Simulation summary

A neutral Li interstitial in cubic BAs [F-43m] (54-atom cell, B-rich) was studied in GGA-PBE (remark: doubtful), where its formation enthalpy equals 1.52 eV. A neutral H interstitial defect in K2TaNbO6 [P4/mmm] (40-atom supercell, referenced to the pure elements) was studied in MACE-MPA-0 (machine-learned potential), where its formation enthalpy equals 2.45 eV. Within DFT-LDA, a neutral Li interstitial defect in Ga3PAsSb [P3m1] (24-atom supercell, referenced to the pure elements) is found to have a formation enthalpy of 0.04 eV. Within GGA-PBEsol, a neutral Ge vacancy (8-fold site) in HfGe2 [Cmcm] (30-atom cell, Hf-rich) is found to have a formation enthalpy of 0.22 eV.